Calculated properties

transition-state theory on rev-vdW-DF2//r2SCAN+rVV10 predicts that the ligand transfer F* + SiHCl(CH3)2 → Cl* + SiHF(CH3)2, which hands Cl to a top Sn atom (originally bonded to 5 O and 1 F) on fluorinated rutile SnO2(110), with 9.3 F per nm² (1.29 nm² cell) (remark: r2SCAN+rVV10 missed its lab check on barriers; a lower path may exist; sensitive to the slab's thickness) has a log10 of the pseudo-first-order rate constant in s⁻¹ per free site, from the gas at 1 Torr and 150 °C of -7.8, a log10 of the pseudo-first-order rate constant in s⁻¹ per free site, from the gas at 1 Torr and 250 °C of -6.2, a log10 of the pseudo-first-order rate constant in s⁻¹ per free site, from the gas at 1 Torr and 350 °C of -5.1, a log10 of the rate constant (s⁻¹) from the adsorbed state at 150 °C of -1.1, a log10 of the rate constant (s⁻¹) from the adsorbed state at 250 °C of 1.3 and a log10 of the rate constant (s⁻¹) from the adsorbed state at 350 °C of 2.9.

HSE predicts that Ti on Hf's site next to a vacancy of Si in HfSiO4 (I41/amd) (charge -1, spin 1/2, about C2v symmetry, nucleus: Ti with 6 O at 1.75 to 2.37 Å, part of the defect, 3.43 Å from the atom with the most spin) (remark: transition-metal guests' couplings missed their lab check) has a ⁴⁷Ti Fermi contact term a_iso of 0.02 MHz and a ⁴⁷Ti anisotropic hyperfine coupling b (A∥ = a + 2b) of -0.08 MHz.

r²SCAN gives an O atom (bonded to 3 Ga at 1.81 to 2.06 Å) in a-In-Ga-O (cation ratio In:Ga = 1:5) (non-defective cell, melt-quench realization 3) (remark: such values missed their lab check; a learned potential made the glass) a C_Q (e²qQ/h) of ¹⁷O of 5.18 MHz and a η (EFG) of 0.34.

HISS gives the carbon-germanium pair (C_Si–Ge_Si) in alpha-quartz silica (#154) (net magnetization 1 μB (q = +1), 0 μB (q = 0)) (remark: this method missed its lab check) a (0/1+) thermodynamic transition level above the valence band edge of 1.42 eV and a (0/1+) thermodynamic transition level below the conduction band edge of 7.56 eV.

r²SCAN gives the beryllium-vacancy pair (Be_Ga–Va_Ga) in gallium arsenide (GaAs) (spin-polarized, total moment 0 μB at charge state 0 and 1 μB at charge state -1, not the lowest-energy structure but a metastable one at charge state -1) (remark: the same atoms are lower as another defect; the spin is unsure; may be a broken-symmetry spin state; from an extrapolated curve; such values missed their lab check) an E(q = 0, Req of q = -1) − E(q = 0, Req of q = 0) of 0.13 eV and a Huang–Rhys factor S for relaxation in charge state 0 from the geometry of charge state -1 of 14.

transition-state theory with Eckart tunneling on PBE0-D3(BJ)//ωB97X-D3(BJ) gives the exchange reaction Co(CH₂CHCH₂)(CO)₃(g) + SiH₂I₂(g) → CoI(CO)₃(g) + SiH₂ICH₂CHCH₂(g) (remark: not checked against measurements; needs a change of spin, so may be far slower; another path, which needs no crossing of spins, may set the rate) a log10 of the high-pressure rate constant k∞ (cm³ molecule⁻¹ s⁻¹) on the triplet potential energy surface at T = 100 °C of -29.1, a log10 of the high-pressure rate constant k∞ (cm³ molecule⁻¹ s⁻¹) on the triplet potential energy surface at T = 200 °C of -25.9, a log10 of the high-pressure rate constant k∞ (cm³ molecule⁻¹ s⁻¹) on the triplet potential energy surface at T = 300 °C of -23.8 and a log10 of the high-pressure rate constant k∞ (cm³ molecule⁻¹ s⁻¹) on the triplet potential energy surface at T = 400 °C of -22.3.

transition-state theory on RPBE//r2SCAN+rVV10 predicts that the etch step *RhBr2 + *Br → RhBr3(g) (the Rh is an adatom, and takes Br from the terrace) on Rh(111) with 4.0×10¹⁴ Br/cm² on its terrace (periodic surface cell, 0.99 nm² in area) (remark: not checked against measurements; a higher saddle may lie on the way; its electronic state is in doubt; r2SCAN+rVV10's magnetism here may be an artefact; the products lie above the transition state; the saddle may be that of another motion) has a log10(k/s⁻¹) for barrier crossing at 25 °C of 8.0, a log10(k/s⁻¹) for barrier crossing at 250 °C of 9.7 and a log10(k/s⁻¹) for barrier crossing at 600 °C of 10.6.

PBE0-D3(BJ)/SMD//B3LYP-D4 predicts that the aqueous cleavage of the Si-C bond of Si(OH)F2-CH2SiH3 (a cluster model of SiC or SiCO) by water (helped by ethylenediamine) (3 extra explicit H2O, [etchant] = 1 M, associative alternative to the lowest pathway found) (remark: this method missed its lab check) has a free energy of activation ΔG_act (25 °C, max. rise from reactants or any prior minimum) of 128.2 kJ mol⁻¹.

rev-vdW-DF2 predicts that Mo(C6H6)2 adsorbed on Si-terminated tetragonal MoSi2(112) precovered with 4.8 CH3 per nm² (1.65 nm² cell) has a largest Mo-C bond length inside the adsorbate of 2.29 Å and a d_C–C of the adsorbed species of 1.42 Å.

RPBE on rescaled r2SCAN geometries predicts that a freestanding 3.08 nm (001) film of diplatinum silicide (Pt₂Si) (#139) (conduction along [110] at 300 K, 21 layers of atoms, each face ending in silicon) (remark: not checked against measurements) has a Sharvin conductance per unit width of 14.7 G₀/nm, a Sharvin conductance per unit cross section GSh/A of 0.364 ×10¹⁵ S/m², a conductance per unit cross section relative to bulk in the ballistic limit of 0.684 and a conductivity relative to bulk at the same constant relaxation time of 0.516.

PBE0-D3(BJ)/SMD//B3LYP-D4 gives the cleavage of the Zr–O bond by H₃PO₄ in water for the Zr(OH)₃-OZr(OH)₃ cluster model of ZrO₂ (plus 2 explicit H2O, etchant conc. 1 M, route beginning with attachment of the incoming group to the metal) (remark: this method missed its lab check; includes the metal's uptake of water; the metal may hold too few waters; forms with a further bridge, which can be much lower, were left out) a ΔGRC relative to isolated reactants (T = 25 °C) of -69.5 kJ mol⁻¹, an activation free energy from the separated reactants to the first transition state (Zr–O bond formation) at 25 °C of -59.7 kJ mol⁻¹, a Gibbs free energy of the first intermediate (bond intact, new non-water ligand on the metal) relative to the separated reactants at 25 °C of -92.1 kJ mol⁻¹, a TS2 free energy referenced to the free reactants (H-transfer step, T = 25 °C) of -79.7 kJ mol⁻¹, a Gibbs energy of the 2nd intermediate with respect to the infinitely separated reactants at 25 °C (bond retained, new group other than water coordinated to the metal) of -99.3 kJ mol⁻¹ and a ΔG(isolated reactants → TS3) at 25 °C with the Zr-O bond forming in TS3 of -96.7 kJ mol⁻¹.

DD-r2SCAN gives the arsenic-phosphorus pair (As_Ge–P_Ge) in germanium (Ge) (net magnetization 0 μB (q = +2), 1 μB (q = +1)) (remark: the pair isn't bound at some charges; such barriers missed their lab check, and real ones can be far lower) a hole capture barrier Eb (classical, CCD, initial charge state q = +1) of 0.03 eV.

HSE06 on r2SCAN geometries gives an O atom (bonded to 4 In; 3.08 Å from the defect) at interstitial H (charge -1; as H on metal; nearest metals In at 1.9 Å, In at 2.1 Å, In at 2.9 Å, In at 3.3 Å and In at 3.4 Å) in In₂O₃ (amorphous) (remark: such values missed their lab check; a learned potential made the glass; usually not the lowest form at this charge) a C_Q (e²qQ/h) of ¹⁷O of -1.62 MHz.

PBEsol ΔSCF on r2SCAN+rVV10 geometries predicts that a surface Zr atom (bonded to 6 O, and to Cl of the adsorbate; 1.4 Å below the adsorbate-free surface's top heavy atom) beside intact adsorbed SiH2Cl2 on ZrO₂(1̄11) (monoclinic, clean surface) (surface coverage 0.75 nm⁻²) (remark: its lab check passed, but had no case like this; at best metastable, as a reacted form is lower; less sure for a transition metal in a compound) has a ΔBE(Zr 3d5/2) vs. the substrate peak of 0.08 eV.

RPBE on rescaled rev-vdW-DF2 geometries gives Al/Ni-terminated NiAl(110) with one outermost Al atom replaced by Nb (remark: the same calculation in rev-vdW-DF2 missed its lab check on pure metals) a substitutional energy of Nb at the Al site (μ_Nb and μ_Al from the pure solids) of 1.33 eV and a solute segregation energy (zero at the corresponding site 4.2 Å deep, negative where this site is more stable) of -0.10 eV.

r2SCAN+rVV10 gives a surface Pd atom (bonded to 9 Pd, and to C of the adsorbate; 0.1 Å above the adsorbate-free surface's top heavy atom; one of 2 alike) beside intact adsorbed aniline on clean (111) surface of palladium (surface coverage 0.95 nm⁻²) a shortest Pd–Pd bond of 2.75 Å, a max. Pd-Pd bond distance of 2.85 Å and a Pd–C bond length to the adsorbate of 2.17 Å.

r2SCAN on HSE06 geometries predicts that a ruthenium-on-aluminum substitution (Ru_Al) in aluminum nitride (AlN) (charge -1, spin 1, about C3v symmetry, nucleus: Al with 4 N at 1.86 to 1.93 Å, 3.21 Å from the atom with the most spin, mean of 3 alike) (remark: the ground state is unsure) has a ²⁷Al nuclear quadrupole coupling constant (NQCC) of 4.55 MHz and an integrated spin magnetization in the atom's Voronoi volume of 0.003 electrons.

HSE gives the tungsten-vacancy pair (W_Hf–Va_Zr) in HZO (HfZrO₄) (#7) (polar orthorhombic polymorph, (001) planes occupied alternately by hafnium and zirconium, defect with net charge -3, electron spin 1/2 and symmetry close to C1) a total spin population on the Hf atoms of 0.01 electrons, a total spin population on the O atoms of 0.20 electrons, a total spin population on the W atoms of 0.77 electrons and a total spin population on the Zr atoms of 0.03 electrons.

CCSD(T)//ωB97X-D3(BJ) gives the gas-phase dissociative electron attachment e⁻ + InMe3(NHMe2) → InMe2(NHMe2) + CH3⁻ (remark: not checked against measurements) a thermochemical reaction threshold ΔE(0 K) of 2.81 eV.

HSE06 on r2SCAN geometries gives an In atom (bonded to 6 O; 2.64 Å from the defect) at interstitial H (charge +1; as a hydroxyl; nearest metals Zn at 2.3 Å, In at 2.4 Å, Ga at 2.6 Å, In at 2.6 Å and Ga at 2.8 Å) in In-Ga-Zn oxide (amorphous, 1:2:1 metal atomic ratio) (remark: such values missed their lab check, which had only other elements; a learned potential made the glass) a ¹¹⁵In nuclear quadrupole coupling constant (C_Q) of 164 MHz.

r2SCAN-D4/SMD//B3LYP-D4 gives the aqueous cleavage of the Sn-N bond of Sn(OH)3-NHSn(OH)3 (a cluster model of the oxidised surface of a nitride of Sn) by F⁻ (3 further explicit waters, etchant at 1 mol/L, a path on which the metal first binds the new group) (remark: this method missed its lab check; includes the metal's uptake of water; the metal may hold too few waters; forms with a further bridge, which can be much lower, were left out) an activation free energy ΔG‡ from the isolated reactants to TS1 at 25 °C (H transfer with formation of the Sn-F bond) of -91.5 kJ mol⁻¹ and a ΔG of TS2 vs. separated reactants (Sn–N cleavage, 25 °C) of -77.4 kJ mol⁻¹.

r²SCAN predicts that a potassium-on-cerium substitution (K_Ce) in ceria (cerium dioxide) has a nearest-neighbour distance dNN of K (neighbour: O), charge +1 of 2.56 Å, an off-centre displacement of the K atom at charge +1 of 0.20 Å, a nearest-neighbour distance dNN of K (neighbour: O), charge -1 of 2.52 Å, an off-centre displacement of the K atom at charge -1 of 0.09 Å, a nearest-neighbour distance dNN of K (neighbour: O), charge -3 of 2.56 Å and an off-centre displacement of the K atom at charge -3 of 0.00 Å.

HISS gives the hafnium-vacancy pair (Hf_Ga–Va_Ga) in monoclinic gallium(III) oxide (at Ga sites with 4 O neighbors (average 1.84 Å) and 4 O neighbors (average 1.84 Å), spin moment 2 μB in the 0 charge state and 1 μB in the -1 charge state) (remark: it has rearranged away from the named sites; one charge is never the lowest (negative U); this method missed its lab check) a (1−/0) thermodynamic transition level above the valence band edge of 2.58 eV and a (1−/0) thermodynamic transition level below the conduction band edge of 2.81 eV.

r2SCAN ΔSCF on r2SCAN+rVV10 geometries predicts that an O atom (in CHO2; bonded to C, and to La of the surface; accepting an H bond from O) of reacted HCOOH (split into CHO2 (on La) and H (on O)) on bare hexagonal La2O3(0001) (coverage 0.83 per nm²) (remark: its lab check passed, but had no case like this; the substrate's O line converged slowly; other products may be lower) has a ΔBE_initial(O 1s) vs. substrate peak of 1.62 eV.

HSE gives O_i close to the Si(001)–Si₂N₂O boundary (1.8 Å deep in the Si from interface 2, bonds to 2 Si at charge 0 vs. 2 Si at charge -2) (remark: one site in one model; a metastable level; this method missed its lab check) an energy of the -1/-2 charge transition level above the valence-band maximum of silicon of 0.66 eV, a (-1/-2) charge transition level below the CBM of Si of 0.47 eV, a (-1/-2) charge transition level above the a-Si₂N₂O VBM of 2.45 eV and an EC − Et (-1/-2, a-Si₂N₂O) of 2.56 eV.

rev-vdW-DF2 predicts that H₂ adsorbed on the Al/Cu-terminated (101) surface of θ-CuAl₂ has a ΔZPVE on adsorption of 0.03 eV, a net QTAIM charge on the adsorbate of -0.02 e, a work-function difference between the surface with and without the adsorbate, one adsorbate per 1.41 nm² of -0.01 eV and a highest-frequency harmonic mode of the adsorbate of 4267 cm^-1.

HSE gives the silver-magnesium pair (Ag_Zn–Mg_Zn) in zinc oxide (ZnO) (charge +1, spin 1, about C1 symmetry, nucleus: O with 1 Mg at 1.93 Å, 2 Zn at 1.98 to 2.00 Å and 1 Ag at 2.09 Å, 2.09 Å from the atom with the most spin) an isotropic hyperfine parameter a for ¹⁷O of -9.61 MHz, an anisotropic ¹⁷O hyperfine coupling constant b (A∥ = a + 2b) of -11.8 MHz, an integrated spin magnetization in the atom's Voronoi volume of 0.174 electrons, a s-projected spin magnetization within the atom's PAW sphere of 0.004 electrons and an integrated p spin density inside the atomic PAW sphere of 0.153 electrons.

RPBE//r2SCAN+rVV10 predicts that the removal of one surface atom as SiI2(g) on I-adsorbed Si(111) (θ = 7.8 I/nm², clean starting surface: 2×2 with adatoms and rest atoms) (periodic surface cell, 1.53 nm² in area) (remark: not checked against measurements; a rebuilt layer, which a real surface needn't reach; an upper bound) has a lowest removal energy found among the sites, with any ligands supplied by the surface of 0.39 eV.

r²SCAN gives a Ga atom (bonded to 5 O; 3.84 Å from the defect) at an O vacancy holding one H (charge -1; as H on metal; the missing O was bonded to 2 Ga and 1 Zn; nearest metals Ga at 1.4 Å, Ga at 1.8 Å, Zn at 2.8 Å, Ga at 3.2 Å and Ga at 3.3 Å) in a-Ga-Zn-O (cation ratio Ga:Zn = 5:1) (remark: such values missed their lab check; a learned potential made the glass; metals trap two of the electrons) a C_Q(⁷¹Ga) of -10.7 MHz and a η (EFG) of 0.19.

r2SCAN+rVV10//rev-vdW-DF2 gives solid Lu(C13H28N3)(C5H5)2 (C13H28N3 has SMILES CC(C)N=C([N-]C(C)C)N(C(C)C)C(C)C) (molecular crystal, space group P21/c, 4 formula units per primitive cell, hypothetical packing copied from the Y analogue) (remark: the same calculation in rev-vdW-DF2 missed its lab check on differences between like compounds) a static sublimation energy without vibrational contributions of 148.2 kJ mol⁻¹ and a molar enthalpy of sublimation at T = 298 K, taken as the electronic sublimation energy minus 2RT of 143.2 kJ mol⁻¹.

DD-PBE0 on HSE06 geometries predicts that the lithium-tin pair (Li_Ga–Sn_Ga) in gallium nitride (GaN) (charge 0, spin 1/2, about C1 symmetry, nucleus: Ga with 4 N at 1.94 to 1.95 Å, 3.51 Å from the atom with the most spin) (remark: the isotropic part lacks core polarization) has an isotropic hf interaction constant a of ⁶⁹Ga of -11.0 MHz and a ⁶⁹Ga anisotropic hyperfine parameter b (A∥ = a + 2b) of 0.47 MHz.

harmonic transition-state theory on RPBE//rev-vdW-DF2 gives SiBr₃* dissociation to SiBr₂* + Br* over Si-terminated HfSi(210) (lattice constants b < c < a) a log₁₀ of the forward rate constant kf (s⁻¹) at 200 °C of 12.1, a log₁₀ of the forward rate constant kf (s⁻¹) at 300 °C of 12.2, a log₁₀ of the forward rate constant kf (s⁻¹) at 400 °C of 12.2 and a common logarithm of the rate constant of the back reaction in s⁻¹ per site, at 300 °C and unit coverages of 8.8.